Calculated properties

| formula | space group | method | K0 [GPa] |
|---|---|---|---|
| Ba3Cr2ZrO9 | C2 | r2SCAN+U | 151 |